| compound | symmetry | functional | remark | energy of mixing from BaRu2Sb2 and LaRu2Sb2 in the I4/mmm structure [meV/atom] |
|---|---|---|---|---|
| Ba2LaRu6Sb6 | Fmmm, #69 | TM | doubtful: it includes the strain energy of another functional's geometry | 12.55 |